Calculated properties

We ran PBE on the (111) surface of MgZr3 [Pm-3m] (5.1 Å film) and found that its electronic density of states near the Fermi level (within about 0.2 eV) is 1.551 states/eV per atom.

When BaPbTi2O6 [I4mm] is calculated with PBEsol (remark: doubtful: the cell and its end members may not have kept one structure), the energy relative to the composition-weighted average of PbTiO$_3$ and BaTiO$_3$ in their P4mm forms is 1.812 meV/atom.

When Pb substituting for In (site 1 of 2) in yttrium indium nitride YIn$_3$N$_4$ [Pmmm] (16.7% Pb) is calculated with RPBE (remark: doubtful: the average over energy may be far from the value at the Fermi level itself, and can even change the other way), the electronic density of states near the Fermi level (within about 0.4 eV) is 0.176 states/eV per atom.

When the (0001) face of CrSi2-type tantalum digermanide (9.1 Å film) is calculated with rSCAN, the electronic density of states near the Fermi level (within about 0.2 eV) is 0.578 states/eV per atom.

When the platinum palladium silicide PtPdSi$_2$ [Pmn2$_1$] is calculated with r2SCAN, the electronic density of states near the Fermi level (within about 0.4 eV) is 0.254 states/eV per atom.

We ran PBEsol on a neutral Bi antisite on the Te site (6-fold site) in a sheet of Bi2 Ge1 Te4 (under +1% of biaxial strain in its plane, 28-atom cell, from the pure elements) and found that its formation enthalpy is 1.31 eV.

We ran PBE on Bi1 Mn2 Sb1 [P-6m2] and found that its average volume per atom is 21.8 Å3/atom.

When the (11-20) face of ordered CdS$_{0.6}$Se$_{0.4}$ [R3m] (4.3 Å film) is calculated with PBE, the avg. NN distance r$_{NN}$ is 2.512 Å, the vertical distance between the film's topmost and bottommost nuclei is 2.765 Å and the smallest interatomic separation is 2.481 Å.

We ran r2SCAN on the (100) surface of Zr2Ti2NbN5 [C2/m] (8.9 Å film) and found that its theoretical VBM–CBM gap is 0.00 eV.

We ran rev-vdW-DF2 on a sheet of Pt1 Se3 Te1 Ti1 [Cm] (2 layers) (remark: doubtful) and found that its WF is 4.64 eV.

When ordered InSe$_{0.5}$S$_{0.5}$ [P6$_3$mc] is calculated with PET-OMat-S+D3(BJ) (machine-learned potential), the C$_{44}$ is 10.15 GPa.

We ran PBEsol on Bi substituting for Sn in vacancy-ordered double perovskite rubidium hexachlorostannate (1 in 4) and found that its net spin magnetic moment per cell is 0.995 μB and its max. atomic spin moment m$_s$ is 0.129 μB.

We ran SevenNet-l3i5+D3(BJ) (machine-learned potential) on the (100) surface of RbAuO2 [Cmcm] (11.8 Å film) and found that its surface formation energy is 0.32 J/m².

When Nb6InPb [Pm-3] is calculated with rev-vdW-DF2, the electronic density of states near the Fermi level (within about 0.4 eV) is 1.290 states/eV per atom and the highest zone-center phonon frequency of the computed cell is 192.2 cm^-1.

We ran PBE+D3(BJ) on Te substituting for I in AuI (gold(I) iodide) [P4$_2$/ncm] (under +3% of biaxial strain in the (001) plane, 25% Te) and found that its cell length a is 4.398 Å, its cell parameter along the c axis is 13.15 Å, its mean distance between the dopant and its 2 nearest neighbours is 2.567 Å and its volume change per atom is -2.402 %.

We ran PBE on the (010) surface of Ni2GeSi [Pmc21] (16.9 Å film) (remark: doubtful: it includes the strain energy of another functional's geometry) and found that its surface formation energy is 1.91 J/m².

We ran r2SCAN on the (11-20) face of As1 Hg2 I1 [R3m] (4.4 Å film) (remark: doubtful: it includes the strain energy of another functional's geometry) and found that its surface formation energy is 0.06 J/m².

We ran PBEsol on Ni substituting for Pd in Pt-Pd compound Pt$_3$Pd$_2$ [C2/m] (1 in 12) and found that its net spin magnetic moment per cell is 0.005 μB and its max. atomic spin moment m$_s$ is 0.002 μB.

We ran vdW-DF2 on Zr substituting for Hf in C1 Hf1 N2 Ti2 [P3m1] (1 in 4) and found that its electronic density of states near the Fermi level (within about 0.4 eV) is 0.379 states/eV per atom.

We ran PBE on the potassium palladium oxide KPd$_2$O$_3$ [R-3m] (remark: doubtful) and found that its m$_h$* (harmonic average over directions) is 1.157 m_e.

We ran PET-OMat-S (machine-learned potential) on the (001) face of NiSbS (nickel antimony sulfide) [P2$_1$3] (11.7 Å film) and found that its surface formation energy is 0.40 J/m².

When InGa2AlAs4 [Cm] is calculated with PBE+D3 (remark: doubtful: it includes the strain energy of another functional's geometry), the formation energy is -0.36 eV per atom.

When the gallium indium aluminum nitride GaInAlN$_3$ [C2/m] is calculated with LDA (remark: doubtful: it includes the strain energy of another functional's geometry), the formation energy is -0.56 eV per atom.

We ran B3LYP on a sheet of 2H-tungsten ditelluride (2 layers) and found that its theoretical direct gap E$_g$,dir is 1.827 eV.